Simulation summary

Q: What does PET-OMat-S (machine-learned potential) give for the (10-10) surface of Ru5Ir [P-62m] (4.0 Å film)?
A: The surface energy per unit area is 3.1 J m⁻².

Task: estimate the DFT-HSE06 result for the (100) surface of Ba2HfSe4 [I4/mmm] (10.2 Å film).
Answer: surface energy per unit area 0.3 J m⁻²